DFT results

| Crystal | System | Theory | Remark | ΔE_b for electron capture, q = 0 (classical, from potential energy curves along the configuration coordinate) [eV] | Nonradiative electron capture barrier in the Marcus approximation, charge state 0 before capture [eV] |
|---|---|---|---|---|---|
| 4H-silicon carbide | (Cl_C–F_i) defect complex, on the hexagonal site of C, net spin 0 μB at charge 0 and 1 μB at charge -1, in a metastable form at charge 0 | HISS | a lower electronic state was found; such barriers missed their lab check, and real ones can be far lower | 0.02 | 0.02 |